Relaxed structures from a DFT study of interstitial F near the interface of SiO2 on Si(001) (model 2)

They can include metastable forms and reference structures, such as a clean host or a free molecule. Learned potentials proposed many of the starting structures, and made any amorphous part.

A periodic cell (FH6O84Si167, charge +1), relaxed in r2SCAN:
258
Lattice="12.1738 0 0 0 12.1738 0 0.0833 -0.0539 29.9199" pbc="T T T"
H 12.103 8.168 0.059
Si 9.046 6.948 0.219
Si 7.016 10.745 0.546
Si 4.095 5.244 0.663
O 7.831 7.932 0.675
Si 0.917 0.408 0.822
O 8.578 5.574 0.938
H 3.505 1.226 1.13
Si 10.044 3.009 1.095
O 3.844 6.793 1.061
Si 11.143 7.753 1.097
O 2.025 11.421 1.149
Si 4.891 1.754 1.222
Si 0.009 4.097 1.214
Si 10.892 11.644 1.266
Si 7.295 8.843 1.948
O 2.962 9.095 1.893
Si 6.129 0.05 2.217
Si 8.712 4.587 2.238
Si 1.111 2.334 2.302
Si 4.717 3.755 2.371
Si 3.518 7.644 2.415
Si 9.898 1.15 2.487
Si 12.031 6.064 2.466
Si 10.971 9.653 2.47
Si 2.492 10.561 2.459
Si 6.715 4.265 3.544
Si 5.564 7.996 3.511
Si 7.907 0.659 3.644
Si 9.009 9.188 3.63
Si 4.333 11.492 3.62
Si 2.936 3.002 3.681
Si 1.772 6.673 3.706
Si 10.251 5.458 3.827
Si 0.611 10.223 3.832
Si 11.623 1.813 3.881
Si 6.104 6.121 4.902
Si 3.651 1.158 4.98
Si 7.279 2.47 5.005
Si 4.914 9.708 5.022
Si 8.467 10.992 5.03
Si 2.365 4.834 5.051
Si 9.613 7.349 5.052
Si 0.02 12.106 5.136
Si 10.943 3.655 5.165
Si 1.196 8.428 5.168
Si 4.261 5.473 6.309
Si 1.867 0.56 6.424
Si 5.454 1.816 6.366
Si 9.083 3.035 6.436
Si 7.829 6.702 6.414
Si 11.476 7.889 6.437
Si 3.074 9.092 6.404
Si 6.677 10.354 6.416
Si 10.309 11.541 6.417
Si 0.591 4.271 6.489
Si 4.848 3.654 7.721
Si 3.643 7.266 7.74
Si 6.054 -0.007 7.762
Si 9.706 1.196 7.775
Si 1.221 2.398 7.774
Si 8.469 4.873 7.778
Si 12.114 6.09 7.821
Si 7.254 8.527 7.784
Si 10.917 9.728 7.792
Si 2.453 10.915 7.781
Si 7.882 0.583 9.121
Si 11.559 1.781 9.125
Si 3.034 3.035 9.123
Si 6.648 4.248 9.133
Si 1.802 6.714 9.126
Si 5.42 7.913 9.127
Si 9.091 9.119 9.138
Si 0.602 10.328 9.132
Si 10.294 5.463 9.161
Si 4.245 11.552 9.153
Si 3.63 1.206 10.509
Si 7.241 2.389 10.476
Si 10.918 3.603 10.471
Si 2.405 4.874 10.462
Si 6.045 6.103 10.473
Si 9.705 7.314 10.507
Si 1.197 8.523 10.528
Si 4.808 9.717 10.52
Si 8.504 10.949 10.496
Si 12.178 12.139 10.517
Si 9.082 2.959 11.8
Si 0.574 4.254 11.805
Si 4.226 5.482 11.829
Si 7.856 6.744 11.828
Si 6.652 10.361 11.814
Si 1.831 0.574 11.902
Si 5.436 1.799 11.894
Si 11.527 7.931 11.885
Si 2.99 9.134 11.94
Si 10.352 11.514 11.873
Si 8.418 4.827 13.041
Si 9.708 1.155 13.205
Si 1.223 2.462 13.172
Si 4.85 3.683 13.205
Si 12.082 6.05 13.174
Si 3.622 7.257 13.245
Si 7.304 8.61 13.195
Si 6.008 12.108 13.24
Si 10.963 9.732 13.329
Si 2.411 10.948 13.37
Si 10.158 5.443 14.413
Si 7.863 0.477 14.54
Si 11.571 1.854 14.484
Si 6.705 4.267 14.526
Si 1.71 6.651 14.547
Si 5.495 7.96 14.518
Si 3.047 3.03 14.566
Si 9.087 9.2 14.668
Si 0.579 10.375 14.783
Si 4.27 11.485 14.752
Si 7.341 2.376 15.757
Si 10.745 3.628 15.779
Si 6.37 6.219 15.804
Si 9.359 7.163 15.805
Si 2.598 4.925 15.893
Si 12.104 0.181 16.022
Si 3.701 1.265 15.968
Si 1.165 8.397 16.029
Si 4.873 9.575 16.133
Si 8.481 10.995 16.14
O 7.865 6.685 16.443
Si 11.474 7.277 17.013
Si 4.292 6.08 17.076
Si 10.059 0.294 17.249
Si 5.604 1.972 17.194
Si 9.184 2.552 17.169
Si 11.946 4.977 17.199
Si 1.792 0.959 17.271
O 1.418 4.392 17.323
Si 3.234 8.251 17.34
Si 6.771 9.982 17.539
O 5.555 3.413 17.968
H 2.134 -0.027 18.321
O 5.992 0.89 18.333
Si 1.757 3.027 18.42
O 8.858 3.293 18.608
O 11.378 7.652 18.606
Si 4.503 4.41 18.678
F 11.357 4.836 18.682
O 10.325 10.046 18.832
O 3.04 8.532 18.944
O 3.195 3.482 18.963
Si 6.043 11.609 19.031
Si 10.607 11.57 19.321
Si 7.333 8.445 19.368
O 6.349 7.138 19.478
O 8.899 7.968 19.465
Si 10.401 8.575 19.488
O 0.734 3.085 19.643
O 4.573 11.282 19.63
O 12.159 11.743 19.795
O 5.057 4.919 20.096
Si 8.948 3.124 20.222
O 7.087 11.665 20.265
O 10.485 2.816 20.597
Si 3.012 8.294 20.554
H 7.047 9.233 20.586
O 9.691 11.918 20.613
O 8.081 1.846 20.67
Si 5.51 6.37 20.656
O 2.414 -0.007 20.783
O 11.123 8.767 20.91
Si 12.035 2.845 20.998
O 8.37 4.403 21.033
O 4.171 7.233 20.988
O 1.527 7.836 20.993
Si 3.72 11.226 21.001
Si 0.833 -0.018 21.127
Si 8.23 0.291 21.07
O 3.292 9.698 21.283
O 0.341 1.437 21.611
Si 0.088 7.96 21.739
O 6.462 6.016 21.917
O 11.661 6.473 21.854
O 0.1 3.955 22.118
O 4.62 11.701 22.242
Si 7.426 4.76 22.322
O 0.637 11.1 22.303
H 8.072 0.09 22.509
O 6.595 3.428 22.738
Si 12.01 5.322 22.918
O 0.193 8.715 23.169
O 8.297 5.191 23.616
Si 0.069 10.285 23.562
O 4.989 1.581 23.734
O 1.177 5.767 23.681
Si 4.633 0.015 23.781
O 10.715 10.767 23.791
O 10.859 5.255 24.028
Si 6.133 2.649 24.086
O 3.171 11.931 24.423
Si 9.474 4.763 24.651
O 5.736 11.415 24.654
O 7.359 1.856 24.801
O 9.597 3.151 24.766
O 8.219 10.626 24.78
O 5.609 6.35 24.942
O 6.324 8.881 24.946
O 0.973 10.567 24.878
O 3.244 5.207 25.005
Si 9.735 11.088 25.04
O 5.507 3.741 25.085
Si 1.657 5.389 25.168
O 9.671 0.525 25.264
Si 6.74 10.384 25.363
Si 8.843 1.904 25.459
Si 4.75 5.092 25.496
Si 2.409 11.006 25.502
O 0.978 3.963 25.582
Si 6.054 7.595 25.87
O 3.313 9.716 25.874
O 9.241 5.445 26.102
O 1.271 6.604 26.174
O 10.322 10.162 26.223
O 2.923 2.472 26.541
O 7.392 7.233 26.701
O 0.46 1.548 26.811
Si 1.381 2.907 26.753
O 4.864 7.906 26.918
O 2.179 11.771 26.905
O 8.731 2.222 27.036
O 6.683 10.522 26.994
O 4.737 5.158 27.112
H 3.622 2.629 27.185
Si 8.286 6.019 27.279
Si 3.734 8.992 27.273
O 12.023 8.491 27.492
Si 1.094 7.417 27.57
Si 11.139 9.865 27.574
Si 0.91 0.23 27.675
O 7.308 4.811 27.765
O 12.022 11.199 27.848
O 2.431 8.279 27.907
O 5.436 2.912 28.084
O 1.134 3.691 28.13
Si 5.772 4.506 28.153
O 5.501 0.287 28.265
O 4.414 10.045 28.313
Si 5.828 10.859 28.361
O 9.276 0.145 28.498
Si 8.858 1.711 28.548
O 9.141 6.596 28.533
O 0.92 6.273 28.722
O 10.012 9.783 28.763
Si 5.853 1.666 29.046
O 1.258 0.749 29.175
O 7.445 1.802 29.324
Si 1.303 4.781 29.288
O 9.862 2.643 29.406
O 5.482 5.123 29.612
Si 9.387 11.085 29.583
O 2.872 4.709 29.75

A periodic cell (FH6O84Si167, charge +1), relaxed in r2SCAN:
258
Lattice="12.1738 0 0 0 12.1738 0 0.0833 -0.0539 29.9199" pbc="T T T"
H 12.125 8.178 0.059
Si 9.069 6.953 0.211
Si 7.034 10.75 0.536
Si 4.104 5.242 0.663
O 7.85 7.938 0.658
Si 0.932 0.412 0.821
O 8.598 5.581 0.932
H 3.524 1.229 1.112
Si 10.062 3.011 1.09
O 3.846 6.791 1.053
Si 11.163 7.756 1.091
O 2.04 11.422 1.14
Si 4.909 1.758 1.213
Si 0.024 4.098 1.216
Si 10.909 11.646 1.26
Si 7.312 8.843 1.933
O 2.977 9.095 1.883
Si 6.144 0.052 2.206
Si 8.729 4.589 2.228
Si 1.128 2.336 2.3
Si 4.732 3.755 2.367
Si 3.531 7.644 2.407
Si 2.508 10.561 2.448
Si 9.914 1.151 2.48
Si 12.048 6.066 2.462
Si 10.988 9.655 2.462
Si 6.732 4.268 3.53
Si 5.581 7.994 3.496
Si 7.922 0.66 3.631
Si 9.025 9.185 3.615
Si 4.349 11.492 3.607
Si 2.953 3.001 3.677
Si 1.788 6.671 3.701
Si 10.266 5.455 3.818
Si 0.63 10.22 3.823
Si 11.639 1.811 3.873
Si 6.12 6.122 4.89
Si 3.67 1.157 4.968
Si 7.299 2.474 4.986
Si 2.383 4.833 5.046
Si 9.628 7.346 5.038
Si 4.928 9.706 5.006
Si 8.481 10.99 5.01
Si 0.039 12.102 5.121
Si 10.962 3.652 5.155
Si 1.211 8.424 5.161
Si 5.478 1.822 6.344
Si 4.282 5.472 6.302
Si 1.885 0.558 6.408
Si 9.102 3.029 6.422
Si 7.846 6.699 6.399
Si 11.489 7.882 6.425
Si 3.092 9.086 6.393
Si 6.692 10.352 6.395
Si 10.325 11.536 6.393
Si 0.608 4.265 6.48
Si 6.082 0.002 7.73
Si 4.869 3.65 7.71
Si 3.667 7.264 7.736
Si 9.73 1.186 7.755
Si 1.24 2.391 7.763
Si 8.487 4.867 7.759
Si 12.13 6.084 7.809
Si 7.266 8.526 7.763
Si 10.923 9.724 7.769
Si 2.468 10.911 7.76
Si 7.911 0.571 9.098
Si 11.576 1.771 9.113
Si 3.054 3.027 9.11
Si 6.675 4.238 9.118
Si 10.308 5.452 9.147
Si 1.819 6.709 9.111
Si 5.449 7.91 9.123
Si 9.097 9.117 9.117
Si 0.604 10.331 9.099
Si 4.273 11.562 9.105
Si 2.425 4.867 10.444
Si 3.648 1.186 10.483
Si 7.275 2.371 10.451
Si 10.935 3.591 10.459
Si 6.077 6.088 10.465
Si 9.712 7.31 10.476
Si 1.206 8.534 10.487
Si 4.847 9.75 10.477
Si 8.519 10.941 10.489
Si 12.187 12.126 10.506
Si 5.472 1.762 11.844
Si 9.106 2.934 11.797
Si 0.593 4.24 11.786
Si 4.252 5.469 11.807
Si 7.896 6.717 11.832
Si 11.529 7.936 11.837
Si 3.014 9.187 11.85
Si 6.673 10.367 11.821
Si 1.845 0.556 11.879
Si 10.358 11.508 11.872
Si 1.238 2.434 13.144
Si 4.878 3.622 13.138
Si 8.465 4.795 13.059
Si 12.104 6.07 13.114
Si 3.643 7.332 13.114
Si 9.711 1.136 13.226
Si 7.303 8.586 13.186
Si 10.966 9.713 13.312
Si 6.027 12.113 13.263
Si 2.425 10.933 13.358
Si 10.259 5.369 14.42
Si 1.783 6.706 14.382
Si 11.594 1.817 14.477
Si 3.086 3 14.493
Si 6.703 4.223 14.488
Si 5.462 7.952 14.48
Si 7.863 0.513 14.6
Si 9.079 9.227 14.663
Si 0.571 10.367 14.773
Si 4.272 11.483 14.762
Si 9.151 7.071 15.58
Si 2.551 4.946 15.673
Si 6.217 6.145 15.738
Si 7.396 2.441 15.845
Si 10.967 3.623 15.836
Si 12.147 0.16 16.044
Si 3.677 1.261 15.977
Si 1.282 8.391 15.957
Si 4.909 9.558 16.131
Si 8.479 11.003 16.188
O 7.755 6.626 16.316
Si 0.68 4.418 16.975
Si 4.194 5.993 17.043
F 10.245 7.155 16.963
Si 5.584 1.967 17.206
Si 9.332 2.606 17.206
Si 10.102 0.288 17.276
Si 3.287 8.221 17.318
Si 1.823 0.848 17.373
Si 11.973 7.335 17.418
Si 6.79 9.928 17.578
O 0.183 5.823 17.745
O 5.338 3.303 18.104
O 6.083 0.816 18.23
H 2.187 11.854 18.215
Si 1.505 2.923 18.542
O 9.106 3.371 18.66
Si 4.292 4.371 18.723
O 11.592 8.094 18.756
O 2.985 8.508 18.908
Si 6.042 11.593 19.034
O 2.919 3.568 19.065
O 10.033 10.141 19.131
O 8.97 7.84 19.44
Si 7.4 8.369 19.385
Si 10.525 11.661 19.426
O 6.354 7.113 19.519
Si 10.358 8.661 19.647
O 4.539 11.401 19.616
O 0.492 2.887 19.801
O 12.091 11.72 19.881
O 4.913 4.949 20.093
Si 8.906 3.188 20.266
O 7.073 11.671 20.282
O 7.909 1.947 20.521
Si 2.972 8.338 20.53
H 7.206 9.189 20.6
O 9.65 0.006 20.686
Si 5.436 6.37 20.66
O 2.351 0.05 20.818
O 10.328 2.844 20.945
O 8.267 4.484 20.996
O 4.133 7.289 20.979
O 1.485 7.921 21.008
Si 3.681 11.297 20.983
Si 8.128 0.438 21.059
O 11.01 8.734 21.107
Si 11.909 2.738 21.218
O 3.282 9.756 21.211
Si 0.78 12.112 21.213
O 0.189 1.312 21.823
O 11.729 6.406 21.832
Si 0.072 7.934 21.81
O 6.346 5.998 21.95
O 4.586 11.744 22.231
O 0.128 3.872 22.273
Si 7.368 4.785 22.33
O 0.689 10.961 22.315
H 7.94 0.323 22.505
O 6.606 3.416 22.76
Si 12.029 5.296 22.96
O 0.188 8.635 23.27
O 8.277 5.226 23.596
Si 0.082 10.223 23.607
O 1.182 5.786 23.715
Si 4.623 0.023 23.781
O 4.982 1.589 23.766
O 10.738 10.754 23.796
O 10.841 5.301 24.034
Si 6.137 2.646 24.111
O 3.167 11.927 24.431
Si 9.452 4.785 24.631
O 5.737 11.405 24.623
O 9.575 3.171 24.729
O 7.357 1.845 24.828
O 8.229 10.642 24.769
O 6.342 8.883 24.948
O 0.98 10.546 24.916
O 3.262 5.208 25.01
O 5.627 6.356 24.957
Si 9.748 11.097 25.034
O 5.529 3.75 25.107
O 9.691 0.538 25.24
Si 1.679 5.398 25.19
Si 6.75 10.393 25.349
Si 8.858 1.913 25.447
Si 4.766 5.101 25.509
Si 2.418 11.002 25.52
O 0.992 3.972 25.594
Si 6.068 7.606 25.882
O 3.332 9.72 25.888
O 9.224 5.449 26.09
O 1.306 6.612 26.199
O 10.327 10.176 26.226
O 2.933 2.476 26.559
O 7.402 7.249 26.721
O 0.471 1.551 26.81
Si 1.39 2.911 26.762
O 4.877 7.914 26.929
O 2.195 11.774 26.919
O 8.781 2.236 27.025
O 6.689 10.54 26.979
O 4.744 5.172 27.125
H 3.633 2.645 27.199
Si 8.293 6.026 27.282
Si 3.749 8.999 27.289
O 12.038 8.499 27.494
Si 1.112 7.428 27.588
Si 11.151 9.871 27.573
Si 0.921 0.236 27.679
O 7.318 4.818 27.772
O 2.445 8.295 27.93
O 12.033 11.205 27.851
O 5.444 2.922 28.082
O 1.131 3.696 28.136
Si 5.783 4.514 28.16
O 5.517 0.297 28.259
O 4.434 10.055 28.323
Si 5.846 10.87 28.354
O 9.292 0.15 28.49
Si 8.884 1.719 28.536
O 9.168 6.594 28.526
O 0.935 6.281 28.737
O 10.024 9.786 28.762
Si 5.873 1.676 29.039
O 1.268 0.76 29.176
O 7.466 1.817 29.302
Si 1.315 4.784 29.293
O 9.887 2.645 29.401
O 5.498 5.125 29.62
Si 9.402 11.091 29.578
O 2.887 4.701 29.743

A periodic cell (FH6O84Si167, charge +1), relaxed in r2SCAN:
258
Lattice="12.1738 0 0 0 12.1738 0 0.0833 -0.0539 29.9199" pbc="T T T"
H 12.124 8.184 0.051
Si 9.064 6.962 0.218
Si 7.016 10.755 0.538
Si 4.106 5.254 0.688
O 7.848 7.946 0.67
Si 0.939 0.411 0.815
O 8.602 5.587 0.935
H 3.524 1.235 1.137
Si 10.055 3.012 1.076
O 3.871 6.81 1.061
Si 11.167 7.761 1.089
O 2.048 11.427 1.143
Si 4.909 1.766 1.228
Si 0.019 4.096 1.216
Si 10.909 11.648 1.248
Si 7.314 8.856 1.944
O 2.991 9.108 1.886
Si 6.149 0.061 2.213
Si 8.736 4.594 2.229
Si 1.135 2.338 2.292
Si 4.737 3.763 2.381
Si 3.545 7.659 2.415
Si 9.923 1.156 2.471
Si 12.057 6.071 2.456
Si 10.998 9.663 2.458
Si 2.518 10.571 2.454
Si 6.744 4.279 3.533
Si 5.592 8.009 3.506
Si 7.936 0.667 3.628
Si 9.038 9.198 3.616
Si 4.358 11.502 3.613
Si 2.956 3.007 3.679
Si 1.799 6.681 3.697
Si 10.279 5.463 3.816
Si 0.639 10.229 3.822
Si 11.649 1.818 3.866
Si 6.14 6.134 4.891
Si 3.685 1.169 4.97
Si 7.32 2.485 4.982
Si 2.399 4.845 5.044
Si 9.648 7.358 5.036
Si 4.947 9.722 5.013
Si 8.501 11.003 5.011
Si 10.982 3.662 5.15
Si 0.055 12.114 5.12
Si 1.229 8.436 5.16
Si 5.498 1.836 6.337
Si 4.301 5.486 6.295
Si 1.903 0.572 6.406
Si 9.123 3.041 6.417
Si 7.868 6.712 6.397
Si 11.51 7.895 6.425
Si 3.111 9.101 6.394
Si 6.715 10.368 6.398
Si 10.345 11.548 6.395
Si 0.627 4.278 6.478
Si 6.11 0.023 7.727
Si 4.897 3.666 7.7
Si 3.693 7.277 7.73
Si 9.754 1.202 7.752
Si 1.265 2.407 7.759
Si 8.517 4.881 7.754
Si 12.156 6.098 7.807
Si 7.295 8.54 7.76
Si 10.951 9.739 7.772
Si 2.496 10.932 7.76
Si 7.937 0.591 9.098
Si 11.601 1.788 9.106
Si 3.086 3.046 9.098
Si 6.703 4.255 9.108
Si 10.335 5.469 9.145
Si 1.849 6.724 9.106
Si 5.477 7.921 9.116
Si 9.124 9.129 9.117
Si 0.638 10.35 9.099
Si 4.307 11.585 9.105
Si 7.307 2.397 10.448
Si 2.465 4.881 10.436
Si 3.685 1.216 10.479
Si 10.965 3.607 10.453
Si 6.116 6.103 10.457
Si 9.748 7.325 10.478
Si 1.251 8.554 10.481
Si 4.887 9.767 10.465
Si 8.545 10.958 10.481
Si 0.041 12.15 10.501
Si 5.507 1.799 11.849
Si 9.135 2.966 11.796
Si 0.629 4.26 11.769
Si 4.292 5.493 11.799
Si 7.928 6.729 11.83
Si 11.576 7.962 11.824
Si 3.066 9.206 11.843
Si 6.711 10.364 11.82
Si 1.878 0.587 11.867
Si 10.385 11.517 11.86
Si 1.276 2.465 13.14
Si 8.536 4.831 13.074
Si 12.181 6.101 13.088
Si 3.722 7.36 13.111
Si 9.728 1.149 13.2
Si 4.926 3.664 13.156
Si 7.37 8.595 13.194
Si 6.033 12.119 13.234
Si 11.005 9.733 13.303
Si 2.449 10.962 13.331
Si 11.611 1.818 14.448
Si 10.325 5.474 14.405
Si 1.848 6.768 14.355
Si 3.115 3.055 14.505
Si 6.761 4.307 14.501
Si 5.544 7.963 14.496
Si 7.883 0.469 14.559
Si 9.163 9.139 14.666
Si 0.621 10.357 14.748
Si 4.278 11.508 14.743
Si 11.189 3.735 15.699
Si 2.677 5.046 15.664
Si 7.263 2.388 15.752
Si 6.401 6.225 15.821
Si 9.456 7.113 15.857
Si 12.161 0.16 15.998
Si 3.634 1.273 15.971
Si 1.194 8.367 15.956
Si 4.868 9.571 16.097
Si 8.465 10.913 16.12
O 7.923 6.657 16.427
Si 0.784 4.578 16.922
O 10.168 3.462 17.026
Si 4.305 6.068 17.052
Si 11.536 7.307 17.114
Si 10.101 0.101 17.231
Si 5.518 1.96 17.205
Si 9.097 2.271 17.161
Si 3.233 8.238 17.284
Si 1.772 0.918 17.363
Si 6.741 9.939 17.538
O 12.211 5.892 17.602
O 5.375 3.334 18.067
H 2.14 11.959 18.247
O 6.087 0.864 18.264
Si 1.51 3.035 18.495
O 11.346 8.119 18.504
Si 4.328 4.405 18.696
F 8.52 2.93 18.95
O 3.001 8.56 18.882
O 2.963 3.583 19.019
Si 6.039 11.606 19.013
O 9.823 10.112 19.242
Si 7.302 8.371 19.332
O 8.838 7.765 19.373
Si 10.487 11.575 19.413
O 6.239 7.136 19.491
Si 10.228 8.587 19.548
O 4.544 11.405 19.615
O 0.537 3.025 19.793
O 12.059 11.582 19.844
O 4.934 4.924 20.106
O 7.095 11.688 20.243
Si 2.931 8.345 20.488
O 9.669 0.082 20.635
Si 8.754 3.034 20.615
H 7.14 9.19 20.556
O 10.323 2.88 20.747
Si 5.371 6.382 20.652
O 2.317 0.009 20.786
O 1.429 7.942 20.924
O 4.037 7.249 20.965
O 10.943 8.598 20.983
Si 3.665 11.283 20.968
Si 11.895 2.752 21.143
O 8.169 4.422 21.135
Si 8.159 0.216 21.214
O 7.901 1.827 21.204
O 3.276 9.741 21.209
Si 0.743 12.061 21.154
O 0.124 1.286 21.672
Si 12.195 7.882 21.721
O 11.751 6.332 21.781
O 6.301 6.084 21.953
O 4.56 11.758 22.215
O 12.173 3.797 22.317
O 0.638 10.97 22.311
Si 7.234 4.847 22.433
H 8.045 11.868 22.57
O 6.393 3.535 22.854
Si 11.976 5.261 22.956
O 0.103 8.605 23.175
Si 12.203 10.181 23.571
O 8.179 5.258 23.676
O 1.134 5.72 23.718
Si 4.577 0 23.777
O 4.91 1.573 23.805
O 10.687 10.721 23.784
O 10.76 5.333 23.998
Si 6.033 2.655 24.171
O 3.117 11.867 24.399
O 5.705 11.382 24.604
O 9.527 3.18 24.705
Si 9.403 4.798 24.651
O 7.312 1.864 24.793
O 8.192 10.607 24.793
O 6.294 8.856 24.947
O 0.942 10.459 24.882
O 5.578 6.315 24.988
Si 9.709 11.085 25.027
O 3.203 5.197 25.063
O 9.633 0.534 25.187
O 5.435 3.698 25.235
Si 1.615 5.375 25.209
Si 8.812 1.915 25.421
Si 6.702 10.367 25.352
Si 2.368 10.948 25.492
O 0.926 3.955 25.625
Si 4.701 5.084 25.576
Si 6.032 7.582 25.89
O 3.302 9.687 25.883
O 9.221 5.436 26.123
O 1.229 6.611 26.185
O 10.312 10.196 26.229
O 2.892 2.438 26.525
O 7.381 7.235 26.708
O 0.429 1.538 26.83
Si 1.36 2.888 26.775
O 4.855 7.904 26.948
O 2.137 11.743 26.875
O 8.751 2.223 27.002
O 6.632 10.528 26.978
H 3.603 2.605 27.154
O 4.691 5.19 27.188
Si 8.268 6.022 27.297
Si 3.716 8.984 27.294
O 11.997 8.491 27.498
Si 1.068 7.417 27.586
Si 11.118 9.867 27.581
Si 0.896 0.215 27.679
O 7.285 4.815 27.771
O 2.408 8.276 27.921
O 12.007 11.191 27.877
O 5.41 2.921 28.097
O 1.168 3.671 28.158
Si 5.755 4.511 28.187
O 5.478 0.293 28.265
O 4.388 10.05 28.326
Si 5.803 10.865 28.361
O 9.279 0.151 28.482
Si 8.864 1.718 28.522
O 9.14 6.603 28.533
O 0.907 6.261 28.726
O 9.984 9.782 28.76
Si 5.847 1.671 29.045
O 1.285 0.739 29.165
O 7.445 1.81 29.283
Si 1.315 4.779 29.303
O 9.862 2.653 29.384
Si 9.381 11.097 29.578
O 5.506 5.116 29.654
O 2.883 4.729 29.768
